According to DFT (PBEsol), rhombohedral Pd2Te3 [R-3m, no. 166] has a N(E) within ~0.2 eV of EF of 0.381 states/eV per atom. At the hybrid DFT (HSE06) level, the (001) CrB-type yttrium monosilicide surface [Cmcm, no. 63] (22.8 Å thin film) shows a N(E) within ~0.2 eV of EF of 0.418 states/eV per atom. According to DFT (PBEsol), the (001) tetragonal NbVB surface [I4/mmm, no. 139] (13.0 Å thin film) has a N(E) within ~0.2 eV of EF of 0.768 states/eV per atom. At the HISS level, a (001) film of Co3PtNi2 (roughly 10 Å in thickness, outermost Co sites occupied by Ru) (remark: doubtful: the run may have ended in a false, metastable or unconverged electronic or spin state) shows a N(E) within ~0.2 eV of EF of 0.208 states/eV per atom, a near-EF spin polarization of -35.40 % and a largest atomic spin magnetic moment of 2.381 Bohr magnetons. At the DFT (PBEsol) level, the (100) surface of ScNiSi3 [Cmmm] (7.6 Å film) shows a N(E) within ~0.2 eV of EF of 0.493 states/eV per atom. At the DFT (r2SCAN) level, a (101) film of Rh5Al (t_film ≈ 11 Å, surface ∥ parent {331}_cubic, outermost Rh → Ir) shows a N(E) within ~0.2 eV of EF of 1.107 states/eV per atom. At the DFT (r2SCAN) level, a (001) film of Ta5Mo2 (t_film ≈ 14 Å, surface ∥ parent {310}_cubic, outermost Ta → Hf) shows a N(E) within ~0.2 eV of EF of 0.986 states/eV per atom. According to BLYP, the (001) monoclinic Ni3In4 surface [C2/m, no. 12] (9.8 Å thin film) has a N(E) within ~0.2 eV of EF of 0.609 states/eV per atom. At the BLYP level, the (100) tetragonal Ta2Ni3 surface [P4/nmm, no. 129] (7.8 Å thin film) shows a N(E) within ~0.2 eV of EF of 1.022 states/eV per atom. At the TASK level, a (001) film of Au2SnBi (~8 Å slab cut parallel to the {10-10} planes of the hexagonal parent structure) shows a N(E) within ~0.2 eV of EF of 0.332 states/eV per atom. According to hybrid DFT (HSE06), rhombohedral LiSnS2 [R-3m, no. 166] has a N(E) within ~0.2 eV of EF of 0.313 states/eV per atom and an average Fermi velocity of 5.499 10⁵ m/s. At the DFT (r2SCAN) level, tetragonal ordered Hf0.2Ti0.8C [I4/m, no. 87] shows a N(E) within ~0.2 eV of EF of 0.127 states/eV per atom. According to HISS, the (100) β-tungsten diphosphide surface (4.7 Å thin film) (remark: doubtful) has a N(E) within ~0.2 eV of EF of 0.373 states/eV per atom. According to r2SCAN+SOC, the (101) tetragonal CaIr2Zn4 surface [I4/mmm, no. 139] (12.3 Å thin film) has a N(E) within ~0.2 eV of EF of 0.549 states/eV per atom. At the DFT (r2SCAN) level, the (001) surface of Pd8Zn2As [Immm] (6.6 Å film) shows a N(E) within ~0.2 eV of EF of 0.545 states/eV per atom. At the DFT (r2SCAN) level, a (101) film of Sr2Ag2In (about 9 Å thick (on the ordered crystal's own axes)) shows a N(E) within ~0.2 eV of EF of 0.630 states/eV per atom. At the DFT (PBEsol) level, the (110) tetragonal Ni2AgAl3 surface [P4/mmm, no. 123] (4.1 Å thin film) (remark: doubtful) shows a N(E) within ~0.2 eV of EF of 0.510 states/eV per atom. At the DFT (r2SCAN) level, a (10-10) film of MgScCu2 (thickness: approx. 11 Å, indexing: ordered cell, substitution: Au for outermost Cu) shows a N(E) within ~0.2 eV of EF of 0.659 states/eV per atom. At the DFT (r2SCAN) level, the (110) surface of La2PtAs [Cmcm] (8.1 Å film) shows a N(E) within ~0.2 eV of EF of 0.748 states/eV per atom. At the HISS level, the (100) tetragonal Au4In2SnSb surface [I4/mmm, no. 139] (11.2 Å thin film) (remark: doubtful) shows a N(E) within ~0.2 eV of EF of 0.382 states/eV per atom. According to DFT (r2SCAN), the (100) surface of La2AgSn2 [P4/mbm] (7.6 Å film) has a N(E) within ~0.2 eV of EF of 0.693 states/eV per atom. According to hybrid DFT (HSE06), the (10-10) surface of La2Pd6Al [P-3m1] (14.9 Å film) has a N(E) within ~0.2 eV of EF of 0.316 states/eV per atom. At the DFT (r2SCAN) level, monoclinic PdAu2Sn2Sb2 [C2/m, no. 12] shows a N(E) within ~0.2 eV of EF of 0.416 states/eV per atom. At the DFT (PBEsol) level, tetragonal Fe4IrAl5 [P4/mmm, no. 123] shows a N(E) within ~0.2 eV of EF of 0.890 states/eV per atom, a near-EF spin polarization of -68.54 %, a G_VRH of 117.2 GPa, a Young's modulus (Voigt–Reuss–Hill average) of 294.4 GPa, an elastic modulus C11 of 312.7 GPa and an elastic modulus C12 of 140.6 GPa.